Calculated properties

monoclinic P21/c Hf0.5Zr0.5O2(110), with water at a chemical potential of -1.0 eV from a free molecule's energy at 0 K, lowest termination found by r2SCAN+rVV10 (remark: not checked against measurements) -> water coverage 7.9 H2O per nm²
amorphous indium zinc oxide with an atomic In:Zn ratio of 1:2, O atom (bonded to 2 In and 2 Zn at 1.95 to 2.60 Å), quenched structure 1, no defects by DFT-r2SCAN (remark: such values missed their lab check; a learned potential made the glass) -> ¹⁷O quadrupole coupling constant (C_Q) -1.67 MHz, η (EFG) 0.85
amorphous In-Zn oxide (In:Zn = 1:1), O atom (neighbours Zn at 2.04 Å (which has 4 O), Zn at 2.07 Å (4 O), In at 2.15 Å (5 O), In at 2.21 Å (6 O); 2.74 Å from the defect) at an O vacancy (charge 0; the missing O was bonded to 2 In and 2 Zn; nearest metals Zn at 1.6 Å, In at 2.0 Å, Zn at 2.1 Å, In at 2.3 Å and Zn at 3.4 Å) by r2SCAN with a full core hole (remark: such values missed their lab check; a learned potential made the glass; it may ionize in a larger cell) -> shift in the O K-edge absorption threshold with respect to the same atom without the defect -0.35 eV, O K-edge XAS centroid shift vs. the same atom in the defect-free structure -0.17 eV
thermal atomic layer deposition of RuSi from sequential pulses of RuH2(PF3)4 and then SiH3Cl on the Ru/Si-terminated (110) surface of CsCl-type RuSi, doses: 10 Pa for 2 s then 100 Pa for 10 s, with 5 s purges by a mean-field microkinetic model on r2SCAN+rVV10//rev-vdW-DF2 (worse than guessing on published processes) (remark: this model missed its lab check; growth from the precursor alone may be false; some by-products' volatility is assumed; saturation is unsure, as dense layers rebuild the surface; no growth of RuSi, with solid RuP favoured; that may be false, as this functional puts deposition too far uphill; not yet steady) -> net Ru atom uptake per ALD cycle at 200 °C 0.12 atoms/nm², net Si atom uptake per ALD cycle at 200 °C 0.00 atoms/nm²
titanium(III) nitride (TiN) (Fm-3m), vacancy-mediated aluminum diffusion, substitutional on the Ti site, paired with V_Ti by DFT-r2SCAN (remark: this method missed its lab check) -> Q at fixed vacancy concentration 3.68 eV
amorphous phase of In-Ga-Zn-O with 3:1:1 cation stoichiometry, In atom (with a share of the trapped electrons; neighbours O at 2.17, 2.17, 2.18 and 2.40 Å; nearest metal Zn at 2.75 Å; 1.66 Å from the defect) at an O vacancy (charge 0; the missing O was bonded to 2 In and 2 Zn; nearest metals In at 1.7 Å, Zn at 2.1 Å, In at 2.2 Å, Zn at 2.6 Å and Ga at 3.2 Å) by DFT-r2SCAN (remark: not checked against measurements; a learned potential made the glass; with the core hole its sign may differ) -> In 1s binding energy shift in the initial-state approximation, relative to the In mean in the pristine film 0.46 eV, In 1s binding energy shift in the initial-state approximation, relative to the same atom without the defect 0.63 eV
otherwise clean Si(001)-2×1 under −3.0% in-plane strain, reaction Cl* + H* → HCl(g) (recombinative desorption) at the two atoms of one dimer (Si-Cl and Si-H), 2.22 nm² supercell by r2SCAN+rVV10 -> ΔZPE of reaction (to separated products) -0.08 eV
CH/TaSi2(10-12) adlayer system with Si termination, supercell area of 1.53 nm² by optB88-vdW//rev-vdW-DF2 (remark: not checked against measurements) -> ΔE_f per adsorbate at 0.7 nm^-2 vs. CH4(g) and H2(g), mean 0.69 eV, ΔE_f per adsorbate at 2.0 nm^-2 vs. CH4(g) and H2(g), mean 0.69 eV, ΔE_f per adsorbate at 3.9 nm^-2 vs. CH4(g) and H2(g), mean 0.83 eV, ΔE_f per adsorbate at 5.9 nm^-2 vs. CH4(g) and H2(g), mean 0.98 eV
gas-phase electron-impact dissociative ionization TeCl(SH) + e⁻ → SH⁺ + TeCl + 2e⁻ by ωB97M-V//ωB97X-D3(BJ) (remark: not checked against measurements) -> reaction threshold energy from thermochemistry at 0 K 12.57 eV
ferroelectric orthorhombic hafnium(IV) oxide, substitutional titanium impurity at the hafnium site (Ti(Hf)), total spin moment of 1 μB in the -1 charge state and 2 μB in the -2 charge state by DD-r2SCAN (remark: such values missed their lab check) -> ΔE_rel at q = -1, initial geometry q = -2 1.01 eV, Huang–Rhys factor in charge state -1, starting from the geometry of charge state -2 17, effective harmonic phonon energy of the q = -1 potential energy curve in the -1/-2 configuration coordinate diagram 54 meV, ΔE_rel at q = -2, initial geometry q = -1 0.96 eV, Huang–Rhys factor in charge state -2, starting from the geometry of charge state -1 17, effective harmonic phonon energy of the q = -2 potential energy curve in the -1/-2 configuration coordinate diagram 51 meV
the reaction W((CH3)3CN)2(N(CH3)2)2* → W((CH3)3CN)2(N(CH3)2)* + N(CH3)2* on Si-terminated tetragonal WSi2(112) by RPBE//rev-vdW-DF2 -> activation barrier relative to the adsorbed reactant 0.60 eV, transition-state energy referenced to the vapour-phase reactant 0.52 eV
FSG (SiOF) with 7 at.% F (modeled as Si36F8O68), one Xe atom, single-cell bottleneck in a ring containing 7 silicon and 7 oxygen atoms, center-to-nearest-atom distance 2.47 Å in the pristine glass, closest approach 2.94 Å between Xe and O by transition-state theory on r2SCAN+rVV10 (remark: not checked against measurements; the glass is a bond-switching model; uncertain by an order of magnitude or more; a real film may be far more permeable) -> decadic logarithm of the gas permeability coefficient in mol·m⁻¹·s⁻¹·Pa⁻¹ for that cell at infinite dilution and 25 °C -36.6, decadic logarithm of the gas permeability coefficient in mol·m⁻¹·s⁻¹·Pa⁻¹ for that cell at infinite dilution and 200 °C -28.5, decadic logarithm of the gas permeability coefficient in mol·m⁻¹·s⁻¹·Pa⁻¹ for that cell at infinite dilution and 400 °C -24.3, decadic logarithm of the gas permeability coefficient in mol·m⁻¹·s⁻¹·Pa⁻¹ for that cell at infinite dilution and 900 °C -20.1